Sc3As2S (space group P-3m1, #164) by LDA => density of states within about 0.2 eV of the Fermi level 0.320 states/eV per atom
Bi4Se3O4 (space group Amm2, #38), -1.2% biaxial strain in the (010) plane by HSE06 (remark: without LO-TO splitting) => highest zone-center phonon frequency 433 cm⁻¹
Ba2La4S7O (space group R3m) by r2SCAN+D4 (remark: doubtful: it includes the strain energy of another functional's geometry) => energy of mixing from BaLa2O4 and BaLa2S4 in the Fd-3m structure 23.69 meV/atom
Sc4Pt4Bi3Sb (space group P-43m, #215) by PBEsol => transverse speed of sound in a polycrystal 2.146 km/s, elastic Debye temperature 255.0 K
HfTiNbAu (space group P4mm, #99) by HSE06 => volume 18 Å³ per atom
HfRu2As2 (space group I4/mmm, #139) by LAK (remark: doubtful: it includes the strain energy of another functional's geometry) => formation energy -0.3 eV per atom
CdBe3S3Se (space group Pmm2, #25), +3% uniaxial strain along [100] by r²SCAN => lowest optical phonon at the zone centre (negative if imaginary) 69.47 cm⁻¹
Ba3SnTi2O9 (space group P-3m1, #164) by r²SCAN => formation energy -3.1 eV per atom